Simulation summary

Formula & Space group & Case & Functional & Remark & Result \\
\hline
gaseous AuMe(NH3) & - & name: ammine(methyl)gold & binary-encounter-Bethe (BEB) theory on G0W0 levels//ωB97X-D3(BJ) & not checked against measurements & peak total electron-impact ionisation cross-section 15.0 Å²; electron energy E$_{max}$ at peak ionization cross section 71 eV \\
clean (0001) surface of ruthenium & - & C atom (bonded to H and 2 C, and to Ru of the surface; one of 3 alike) of intact adsorbed ZrCp(NMe2)3, at a coverage of 0.99/nm² & RPBE ΔSCF on r2SCAN+rVV10 geometries & not checked against measurements; partly dissociated, with a bond stretched by over 18% & core-level C 1s binding-energy shift (relative to C bonded to H, 2 C and Zr in gaseous ZrCp(NMe2)3, after adding the adsorbate-free surface's work function) -0.67 eV \\
bare W(110) & - & C atom (in C4H10O2P; bonded to 2 H, C and P) of reacted BuPO3H2 (split into C4H10O2P (on W) and OH (on W)), coverage 0.67 per nm² & PBEsol ΔSCF on r2SCAN+rVV10 geometries & not checked against measurements; other products may be lower & core-level C 1s binding-energy shift (relative to C bonded to 2 H, C and P in gaseous BuPO3H2, after adding the adsorbate-free surface's work function) -1.13 eV \\
acid hydrolysis of the Si-O bond in the Si(C$_2$H$_5$)(CH$_3$)$_2$-OSiH$_3$ cluster model of a silylated oxide or low-k film by H$_3$O⁺ in aqueous solution & - & 1 M etchant, +3 explicit H2O, direct reaction, no adduct formed & ωB97M-V/C-PCM//B3LYP-D4 & this method missed its lab check; the change with temperature is unreliable; probably too high, as the hydronium must stay beside the bond & per-bond log10 TST rate (rate in s⁻¹) for 1 M etchant at T = 80 °C -3.9; per-bond log10 TST rate (rate in s⁻¹) for 1 M etchant at T = 160 °C -2.4 \\
a-Si:H with C_H = 10 at.% (simulation cell: H$_{12}$Si$_{108}$) & - & reaction Si-H + HCl → Si-Cl + H2 of one molecule with one Si-H bond, one 1.5-Å bond chosen because its product lies low, the Si under attack bonded to 1 H and 3 Si, the departing H to 1 Si & r2SCAN on r2SCAN+rVV10 geometries & barely checked against measurements; a learned potential made the glass; probably about 0.2 eV too low, to judge by coupled cluster on molecules & barrier height from the molecule's lowest-energy configuration adjacent to the bond 0.88 eV \\
HZO & Pc & tantalum at the hafnium position next to lanthanum at the hafnium position, polar orthorhombic phase, Hf and Zr in alternate (001) planes, charge +1, spin 1/2, about C1 symmetry, nucleus: Zr with 7 O at 2.01 to 2.33 Å, 2.1 Å from the atom with the most spin & r2SCAN on HSE06 geometries & a lower, rearranged state exists; the isotropic part lacks core polarization; in a test radical the isotropic part was over 25% off the all-electron value & ⁹¹Zr anisotropic hyperfine coupling constant b (A∥ = a + 2b) 0.80 MHz \\
gaseous LaCp2Br & - & name: bromobis(cyclopentadienyl)lanthanum & ωB97M-V without VV10//ωB97X-D3(BJ) & - & dipole moment 3.81 D \\
hafnium silicate & I4$_1$/amd & germanium at the hafnium position, charge +1, spin 1/2, about C1 symmetry, nucleus: Hf with 8 O at 2.06 to 2.37 Å, 2.16 Å from the atom with the most spin & hybrid DFT (HSE06) & the isotropic part lacks core polarization & principal component of A(¹⁷⁷Hf) with the smallest absolute value -15.5 MHz; ¹⁷⁷Hf HFC principal value A$_{ii}$ (second largest in magnitude) -16.6 MHz; ¹⁷⁷Hf A-tensor eigenvalue of largest magnitude -17.4 MHz \\